DFT results

| crystal | system | functional | remark | Ru 3d5/2 core-level binding energy relative to EF (calibrated against one experimental peak) [eV] | Ru 3d5/2 binding energy shift relative to the substrate peak [eV] | Ru 3d5/2 CLS in the initial-state approximation, relative to the substrate peak [eV] | final-state relaxation term in BE(Ru 3d5/2) − BE(substrate Ru 3d5/2) [eV] |
|---|---|---|---|---|---|---|---|
| bare (0001)-oriented ruthenium surface | surface Ru atom (bonded to 9 Ru, and to N of the adsorbate; 0.1 Å above the adsorbate-free surface's top heavy atom; one of 2 alike) beside intact adsorbed Zr(NMe2)4, coverage 0.99 per nm² | r2SCAN ΔSCF on r2SCAN+rVV10 geometries | its lab check passed, but had no case like this | 279.78 | -0.21 | -0.22 | 0.01 |